Computed values

With r2SCAN+U, we obtain for PbFeF7 in Cmcm a cell volume per atom of 14 A^3/atom.
Calculations on PtRb₂I₄ in P4/mmm with HSE06 yield a calculated VBM–CBM gap of 2.5 eV.